DFT (r2SCAN) gives Ni₂Mg₂Ca₅ (No. 64) an imaginary part of the interband dielectric function at 0.5 eV of 100, an imaginary part of the interband dielectric function at 0.75 eV of 55, an imaginary part of the interband dielectric function at 1 eV of 28, an imaginary part of the interband dielectric function at 1.25 eV of 19, an imaginary part of the interband dielectric function at 1.5 eV of 14 and an imaginary part of the interband dielectric function at 2 eV of 9.7.
DFT (r2SCAN) gives Al₅AuLa (No. 123) an imaginary part of the interband dielectric function at 3 eV of 17 and an imaginary part of the interband dielectric function at 5 eV of 6.6.
DFT (r2SCAN) gives FeNiGaAl (Pmmm) an imaginary part of the interband dielectric function at 0.5 eV of 48, an imaginary part of the interband dielectric function at 0.75 eV of 64, an imaginary part of the interband dielectric function at 1 eV of 50, an imaginary part of the interband dielectric function at 1.25 eV of 35, an imaginary part of the interband dielectric function at 1.5 eV of 34 and an imaginary part of the interband dielectric function at 2 eV of 19.
r²SCAN+rVV10 predicts that PdTa₂Te₅ (No. 63) has an imaginary part of the interband dielectric function at 0.5 eV of 18, an imaginary part of the interband dielectric function at 0.75 eV of 17, an imaginary part of the interband dielectric function at 1 eV of 11, an imaginary part of the interband dielectric function at 1.25 eV of 12, an imaginary part of the interband dielectric function at 1.5 eV of 12 and an imaginary part of the interband dielectric function at 2 eV of 11.
DFT (r2SCAN) predicts that Ru₂EuSi₂ (No. 139) has an imaginary part of the interband dielectric function at 0.5 eV of 44, an imaginary part of the interband dielectric function at 0.75 eV of 37, an imaginary part of the interband dielectric function at 1 eV of 31, an imaginary part of the interband dielectric function at 1.25 eV of 21, an imaginary part of the interband dielectric function at 1.5 eV of 13 and an imaginary part of the interband dielectric function at 2 eV of 15.
DFT (r2SCAN) predicts that Sc3Zr2Si3 (P63/mcm) has an imaginary part of the interband dielectric function at 0.5 eV of 29, an imaginary part of the interband dielectric function at 0.75 eV of 17, an imaginary part of the interband dielectric function at 1 eV of 16, an imaginary part of the interband dielectric function at 1.25 eV of 23, an imaginary part of the interband dielectric function at 1.5 eV of 25 and an imaginary part of the interband dielectric function at 2 eV of 18.
DFT (r2SCAN) gives Au₃IrHf₂ (No. 99) an imaginary part of the interband dielectric function at 0.5 eV of 27, an imaginary part of the interband dielectric function at 0.75 eV of 16, an imaginary part of the interband dielectric function at 1 eV of 13, an imaginary part of the interband dielectric function at 1.25 eV of 14, an imaginary part of the interband dielectric function at 1.5 eV of 12 and an imaginary part of the interband dielectric function at 2 eV of 15.
DFT (r2SCAN) predicts that AuPtBaAs₂ (No. 129) has an imaginary part of the interband dielectric function at 0.5 eV of 37, an imaginary part of the interband dielectric function at 0.75 eV of 28, an imaginary part of the interband dielectric function at 1 eV of 32, an imaginary part of the interband dielectric function at 1.25 eV of 24, an imaginary part of the interband dielectric function at 1.5 eV of 19 and an imaginary part of the interband dielectric function at 2 eV of 10.
DFT (r2SCAN) predicts that InRh₂La₂ (No. 71) has an imaginary part of the interband dielectric function at 3 eV of 18 and an imaginary part of the interband dielectric function at 5 eV of 6.4.
DFT (r2SCAN) gives Ag6GeO4(SO4) (I41/amd) an imaginary part of the interband dielectric function at 3 eV of 2.7 and an imaginary part of the interband dielectric function at 5 eV of 2.9.
DFT (r2SCAN) predicts that shandite-type Sn₂Ni₃S₂ (No. 166) has an imaginary part of the interband dielectric function at 3 eV of 11 and an imaginary part of the interband dielectric function at 5 eV of 7.7.
DFT (r2SCAN) gives Zn₈Rh₂Mg (No. 12) an imaginary part of the interband dielectric function at 0.5 eV of 76, an imaginary part of the interband dielectric function at 0.75 eV of 57, an imaginary part of the interband dielectric function at 1 eV of 45, an imaginary part of the interband dielectric function at 1.25 eV of 32, an imaginary part of the interband dielectric function at 1.5 eV of 23 and an imaginary part of the interband dielectric function at 2 eV of 17.
DFT (r2SCAN) predicts that Ir₁₂VHf₃ (No. 123) has an imaginary part of the interband dielectric function at 3 eV of 18 and an imaginary part of the interband dielectric function at 5 eV of 14.
DFT (r2SCAN) predicts that Ga₆AgY (No. 123) has an imaginary part of the interband dielectric function at 0.5 eV of 138, an imaginary part of the interband dielectric function at 0.75 eV of 89, an imaginary part of the interband dielectric function at 1 eV of 44, an imaginary part of the interband dielectric function at 1.25 eV of 38, an imaginary part of the interband dielectric function at 1.5 eV of 28 and an imaginary part of the interband dielectric function at 2 eV of 28.
DFT (r2SCAN) predicts that La2IrPd3Ge4 (P-4m2) has an imaginary part of the interband dielectric function at 3 eV of 7.6 and an imaginary part of the interband dielectric function at 5 eV of 8.0.
DFT (r2SCAN) gives BaMgIn3 (I4mm) an imaginary part of the interband dielectric function at 0.5 eV of 44, an imaginary part of the interband dielectric function at 0.75 eV of 38, an imaginary part of the interband dielectric function at 1 eV of 25, an imaginary part of the interband dielectric function at 1.25 eV of 33, an imaginary part of the interband dielectric function at 1.5 eV of 30 and an imaginary part of the interband dielectric function at 2 eV of 22.
DFT (r2SCAN) gives Al₁₂Ni₆Ba (No. 166) an imaginary part of the interband dielectric function at 3 eV of 16 and an imaginary part of the interband dielectric function at 5 eV of 7.2.
DFT (r2SCAN) predicts that Al₅Ir₂La (No. 71) has an imaginary part of the interband dielectric function at 0.5 eV of 41, an imaginary part of the interband dielectric function at 0.75 eV of 39, an imaginary part of the interband dielectric function at 1 eV of 31, an imaginary part of the interband dielectric function at 1.25 eV of 30, an imaginary part of the interband dielectric function at 1.5 eV of 23 and an imaginary part of the interband dielectric function at 2 eV of 14.
DFT (r2SCAN) gives IrZrSr₂O₆ (No. 225) an imaginary part of the interband dielectric function at 0.5 eV of 1.2, an imaginary part of the interband dielectric function at 0.75 eV of 0.27, an imaginary part of the interband dielectric function at 1 eV of 0.09, an imaginary part of the interband dielectric function at 1.25 eV of 0.03, an imaginary part of the interband dielectric function at 1.5 eV of 0.00 and an imaginary part of the interband dielectric function at 2 eV of 0.00.
DFT (r2SCAN) gives Sn₂Pt₅ (No. 123) an imaginary part of the interband dielectric function at 0.5 eV of 18, an imaginary part of the interband dielectric function at 0.75 eV of 38, an imaginary part of the interband dielectric function at 1 eV of 49, an imaginary part of the interband dielectric function at 1.25 eV of 54, an imaginary part of the interband dielectric function at 1.5 eV of 52 and an imaginary part of the interband dielectric function at 2 eV of 29.
DFT (r2SCAN) predicts that Ga₂RuLa₈ (No. 12) has an imaginary part of the interband dielectric function at 0.5 eV of 75, an imaginary part of the interband dielectric function at 0.75 eV of 53, an imaginary part of the interband dielectric function at 1 eV of 45, an imaginary part of the interband dielectric function at 1.25 eV of 38, an imaginary part of the interband dielectric function at 1.5 eV of 34 and an imaginary part of the interband dielectric function at 2 eV of 26.
DFT (r2SCAN) gives Cu₂DySi₂ (No. 139) an imaginary part of the interband dielectric function at 0.5 eV of 20, an imaginary part of the interband dielectric function at 0.75 eV of 19, an imaginary part of the interband dielectric function at 1 eV of 17, an imaginary part of the interband dielectric function at 1.25 eV of 16, an imaginary part of the interband dielectric function at 1.5 eV of 20 and an imaginary part of the interband dielectric function at 2 eV of 18.
DFT (r2SCAN) gives FeNi3 (R-3m) an imaginary part of the interband dielectric function at 0.5 eV of 67, an imaginary part of the interband dielectric function at 0.75 eV of 39, an imaginary part of the interband dielectric function at 1 eV of 25, an imaginary part of the interband dielectric function at 1.25 eV of 24, an imaginary part of the interband dielectric function at 1.5 eV of 25 and an imaginary part of the interband dielectric function at 2 eV of 22.
DFT (r2SCAN) predicts that Ni₂Sc₅Te (No. 140) has an imaginary part of the interband dielectric function at 0.5 eV of 75, an imaginary part of the interband dielectric function at 0.75 eV of 52, an imaginary part of the interband dielectric function at 1 eV of 36, an imaginary part of the interband dielectric function at 1.25 eV of 28, an imaginary part of the interband dielectric function at 1.5 eV of 22 and an imaginary part of the interband dielectric function at 2 eV of 15.
r²SCAN+rVV10 predicts that Bi₄Pd₃CaSr₂ (No. 115) has an imaginary part of the interband dielectric function at 0.5 eV of 63, an imaginary part of the interband dielectric function at 0.75 eV of 37, an imaginary part of the interband dielectric function at 1 eV of 19, an imaginary part of the interband dielectric function at 1.25 eV of 13, an imaginary part of the interband dielectric function at 1.5 eV of 8.9 and an imaginary part of the interband dielectric function at 2 eV of 9.1.
DFT (r2SCAN) predicts that Mn2CoInN (P4/mmm) has an imaginary part of the interband dielectric function at 0.5 eV of 50, an imaginary part of the interband dielectric function at 0.75 eV of 33, an imaginary part of the interband dielectric function at 1 eV of 31, an imaginary part of the interband dielectric function at 1.25 eV of 25, an imaginary part of the interband dielectric function at 1.5 eV of 25 and an imaginary part of the interband dielectric function at 2 eV of 16.
DFT (r2SCAN) predicts that AuPd₃Mg (No. 15) has an imaginary part of the interband dielectric function at 0.5 eV of 53, an imaginary part of the interband dielectric function at 0.75 eV of 36, an imaginary part of the interband dielectric function at 1 eV of 33, an imaginary part of the interband dielectric function at 1.25 eV of 28, an imaginary part of the interband dielectric function at 1.5 eV of 24 and an imaginary part of the interband dielectric function at 2 eV of 18.
DFT (r2SCAN) predicts that AuRh₂Ta₂ (No. 127) has an imaginary part of the interband dielectric function at 0.5 eV of 67, an imaginary part of the interband dielectric function at 0.75 eV of 43, an imaginary part of the interband dielectric function at 1 eV of 35, an imaginary part of the interband dielectric function at 1.25 eV of 29, an imaginary part of the interband dielectric function at 1.5 eV of 26 and an imaginary part of the interband dielectric function at 2 eV of 18.
DFT (r2SCAN) predicts that CuNdSi (No. 194) has an imaginary part of the interband dielectric function at 0.5 eV of 21, an imaginary part of the interband dielectric function at 0.75 eV of 30, an imaginary part of the interband dielectric function at 1 eV of 47, an imaginary part of the interband dielectric function at 1.25 eV of 32, an imaginary part of the interband dielectric function at 1.5 eV of 19 and an imaginary part of the interband dielectric function at 2 eV of 8.9.
DFT (r2SCAN) predicts that Ni₆SrSi₄ (No. 187) has an imaginary part of the interband dielectric function at 0.5 eV of 77, an imaginary part of the interband dielectric function at 0.75 eV of 62, an imaginary part of the interband dielectric function at 1 eV of 32, an imaginary part of the interband dielectric function at 1.25 eV of 19, an imaginary part of the interband dielectric function at 1.5 eV of 15 and an imaginary part of the interband dielectric function at 2 eV of 16.
DFT (r2SCAN) gives Y3Al (Pm-3m) an imaginary part of the interband dielectric function at 0.5 eV of 34, an imaginary part of the interband dielectric function at 0.75 eV of 31, an imaginary part of the interband dielectric function at 1 eV of 34, an imaginary part of the interband dielectric function at 1.25 eV of 39, an imaginary part of the interband dielectric function at 1.5 eV of 37 and an imaginary part of the interband dielectric function at 2 eV of 14.
DFT (r2SCAN) predicts that AlZrPt₂ (No. 62) has an imaginary part of the interband dielectric function at 0.5 eV of 64, an imaginary part of the interband dielectric function at 0.75 eV of 30, an imaginary part of the interband dielectric function at 1 eV of 23, an imaginary part of the interband dielectric function at 1.25 eV of 23, an imaginary part of the interband dielectric function at 1.5 eV of 26 and an imaginary part of the interband dielectric function at 2 eV of 23.